Simulation summary

r²SCAN+SOC predicts that the Se_Te defect in copper nickel telluride (Cu3NiTe4) (P-43m) (on 1 of 16 sublattice sites) has a density of electronic states g(E) within roughly 0.4 eV on either side of the Fermi level of 0.715 states/eV per atom.

HSE06 predicts that the Ge_i⁰ defect in Ge9C (Cm) (30-atom supercell) has a density of electronic states g(E) within roughly 0.4 eV on either side of the Fermi level of 0.087 states/eV per atom.

PBEsol predicts that the In_Zn defect (6-fold site) in intermetallic ScZn2 (P63/mmc) (on 1 of 24 sublattice sites) has a density of electronic states g(E) within roughly 0.4 eV on either side of the Fermi level of 0.847 states/eV per atom.

optB88-vdW predicts that the Bi_Sn defect (next to 1 Ge and 3 Sn) in tin germanide (Sn5Ge7) (P3) (on 1 of 15 sublattice sites) has a density of electronic states g(E) within roughly 0.4 eV on either side of the Fermi level of 0.209 states/eV per atom.

r2SCAN predicts that Ni substituting for Pt (next to 6 Ag and 6 Pt) in Pt7Ag2 (P-31m) (1 in 21) has a density of electronic states g(E) within roughly 0.4 eV on either side of the Fermi level of 0.942 states/eV per atom, a spin polarisation in the vicinity of the Fermi level of -4.23 %, a net μ_spin per cell of 2.139 μ_B and a largest local spin magnetic moment μ_spin of 1.231 μ_B.

OFR2 predicts that intermetallic YNiZn11 (P-1) has a density of electronic states g(E) within roughly 0.4 eV on either side of the Fermi level of 0.363 states/eV per atom.

HSE06 predicts that LaFeCN (P4/nmm) has a density of electronic states g(E) within roughly 0.4 eV on either side of the Fermi level of 0.255 states/eV per atom.

r²SCAN+SOC predicts that Li substituting for Pd (site 2 of 5) in ScNbPd14 (P4/mmm) (1 in 28) has a density of electronic states g(E) within roughly 0.4 eV on either side of the Fermi level of 0.862 states/eV per atom.

PBEsol gives the Sn_Sb defect in CuSbAs2 (I-42d) (on 1 of 8 sublattice sites) a density of electronic states g(E) within roughly 0.4 eV on either side of the Fermi level of 0.217 states/eV per atom.

HSE06 predicts that RhCo2 (Fd-3m) has a density of electronic states g(E) within roughly 0.4 eV on either side of the Fermi level of 0.404 states/eV per atom, a spin polarisation in the vicinity of the Fermi level of -48.17 % and a largest local spin magnetic moment μ_spin of 2.217 μ_B.

optPBE-vdW gives intermetallic Pt2Ag (I4/mmm) a density of electronic states g(E) within roughly 0.4 eV on either side of the Fermi level of 1.103 states/eV per atom.

PBEsol gives the Ru_Fe defect in scandium iron cobalt antimonide (ScFeCo2Sb2) (Pmn21) (on 1 of 4 sublattice sites) a density of electronic states g(E) within roughly 0.4 eV on either side of the Fermi level of 0.524 states/eV per atom, a spin polarisation in the vicinity of the Fermi level of 24.13 %, a net μ_spin per cell of 11.76 μ_B and a largest local spin magnetic moment μ_spin of 2.860 μ_B.

HSE06+D3(BJ) predicts that the Sb_S defect (site 2 of 6) in NbWS3Se (P3m1) (on 1 of 24 sublattice sites) (remark: doubtful: the cells may differ in a second way, such as a distortion that only some of them made, so their differences needn't come from the stated change) has a density of electronic states g(E) within roughly 0.4 eV on either side of the Fermi level of 0.341 states/eV per atom.

r2SCAN predicts that Ni3Ag7Cu2Sn4 (Pm) has a density of electronic states g(E) within roughly 0.4 eV on either side of the Fermi level of 0.379 states/eV per atom.

rVV10 gives Mo4ReS8Se2 (Cm) a density of electronic states g(E) within roughly 0.4 eV on either side of the Fermi level of 0.491 states/eV per atom, a G_VRH of 27.99 GPa, an E_Hill of 69.45 GPa and a Hill-averaged Poisson ratio of 0.241.

r²SCAN+SOC gives the Y_Nb defect in AlB2-type niobium diboride (P6/mmm) (6.25% Y doping) a density of electronic states g(E) within roughly 0.4 eV on either side of the Fermi level of 0.308 states/eV per atom.